Computed values

Task: estimate the DFT-HSE06 result for the Te–S complex (Te<sub>Si</sub>–S<sub>Si</sub>) in diamond cubic elemental silicon (Fd-3m, no. 227) (spin magnetic moments of 0 and 1 μB in charge states +2 and +1, respectively) (remark: such energies were too low in their lab check).
Answer: vertical emission energy if radiative (electron capture at charge +2) 0.31 eV, vertical photoionization energy (electron release from charge +1) 0.36 eV, vertical emission energy if radiative (hole capture at charge +1) 0.78 eV and vertical photoionization energy (hole release from charge +2) 0.83 eV

Task: estimate the DFT-r2SCAN result for Ga on Mg's site next to interstitial H in MgO (Fm-3m) (charge -2, C3v symmetry, local vibrational mode: the highest of 2).
Answer: share of the mode's kinetic energy (on the defect's H) 0.98 and angle of the motion from a ⟨111⟩ direction (for the defect's H) 1 degrees

Q: What does RPBE give for Cu substituting for Al at the Σ11 (113)[1-10] symmetric tilt grain boundary of L1₂ Al<sub>3</sub>Sc (0.9 solute atoms/nm²) (remark: not checked against measurements; the solute's site lies off the boundary plane)?
A: The segregation energy from the same sort of site in bulk Al3Sc (negative if bound) (most stable site) is 0.14 eV.

Task: estimate the DFT-r2SCAN result for an excess Rh atom in non-crystalline GeSe (defect charge -1, energetically preferred site of each cell, arithmetic mean over cells) (remark: this method missed its lab check; a learned potential made the glass; charge or spin leaves the guest in some cells).
Answer: distance from Rh to its nearest atom 2.38 Å